Computed values

interstitial H near the interface of SiO2 on 4H-SiC(11-20) (0.1 Å into the amorphous SiO2 from interface 1, bonded to 1 C at charge +1, bonded to 2 Si at charge -1) was studied in hybrid DFT (HSE06) (remark: one site in one model; shallow levels aren't counted; its depth differs with its charge), where its lowest-formation-energy charge state with the Fermi level at the valence band edge of 4H-SiC equals 1 e and its lowest-formation-energy charge state at the 4H-SiC conduction band minimum equals -1 e.